PBE0+SOC predicts that Cd₅SSe₃Te (space group R3m) (+1.2% uniaxial strain along [11-20]) has a calculated E_gap of 1.1 eV.
PBEsol+DMFT gives TiRhCo₂ (space group I4/mmm) (at 4.5 GPa) a calculated E_gap of 0.0 eV.
B3PW91 gives GeHf₂C₃ (space group P3m1) a calculated E_gap of 1.7 eV.
vdW-DF-cx gives Lu₆CoRhNi₄ (space group I4/mmm) a calculated E_gap of 0.0 eV.